We ran r2SCAN meta-GGA on Bi$_8$TiF$_6$ [#129] and found that its density is 7.64 g/cm³, its energy above competing phases is 57 meV/atom and its cohesive energy is 3.51 eV/atom. When FeTaO$_4$ [#109] is calculated with r2SCAN+U, the density is 7.47 g/cm³ and the energy above competing phases is 19 meV/atom. When ZnMn4N5 [I4/m] is calculated with r2SCAN meta-GGA, the density is 6.38 g/cm³, the energy above competing phases is 34 meV/atom, the cohesive energy is 4.27 eV/atom and the states at Fermi level is 0.13 per eV per atom. We ran r2SCAN+rVV10 on Lu$_4$C$_3$ [#220] and found that its density is 11.32 g/cm³, its energy above competing phases is -24 meV/atom and its cohesive energy is 6.47 eV/atom. We ran r2SCAN meta-GGA on TiBeB [#74] and found that its density is 3.82 g/cm³, its energy above competing phases is 38 meV/atom, its cohesive energy is 5.54 eV/atom and its states at Fermi level is 0.31 per eV per atom. We ran r2SCAN meta-GGA on rock-salt YTe [#225] and found that its density is 6.14 g/cm³, its energy above competing phases is 36 meV/atom, its cohesive energy is 4.71 eV/atom and its states at Fermi level is 0.57 per eV per atom. We ran r2SCAN+rVV10 on ScOI [#87] and found that its density is 4.68 g/cm³, its energy above competing phases is 130 meV/atom and its cohesive energy is 5.55 eV/atom. When C14 MoBe2 [P63/mmc] is calculated with DFT (PBEsol), the density is 6.19 g/cm³, the energy above competing phases is -106 meV/atom and the states at Fermi level is 0.33 per eV per atom. Measurements on it find a density of 6.058 g/cm³ (X-ray density). We ran r2SCAN meta-GGA on CaMgN [#12] and found that its density is 2.24 g/cm³, its energy above competing phases is 63 meV/atom, its cohesive energy is 3.65 eV/atom and its states at Fermi level is 0.26 per eV per atom. We ran r2SCAN meta-GGA on Fe$_7$Ga$_5$Al$_{19}$ [#148] and found that its density is 4.80 g/cm³, its energy above competing phases is 46 meV/atom and its cohesive energy is 3.86 eV/atom. When CaIn$_4$Te$_3$ [#140] is calculated with HSE06 hybrid DFT, the density is 5.95 g/cm³ and the energy above competing phases is 100 meV/atom. We ran vdW-DF3-opt2 on HfTe$_5$ [#63] and found that its density is 6.84 g/cm³, its energy above competing phases is -1 meV/atom and its states at Fermi level is 0.08 per eV per atom. Experimentally, it has a density of 6.806 g/cm³ (298 K, pycnometry).